Q: What does optB88-vdW//rev-vdW-DF2 give for atomic I adsorbed on Al-terminated θ-CuAl2(001) precovered with 8.2 Cl per nm² (slab area 1.46 × 10⁻¹⁴ cm² per cell) (remark: the same calculation in rev-vdW-DF2 missed its lab check on clean surfaces; the surface itself rearranges; the layer rearranges into a higher form than its reference, and a lower one may exist)?
A: The adsorption energy (negative if bound) is -2.29 eV and the change in adsorption energy from the clean surface (positive if weaker) is 0.54 eV.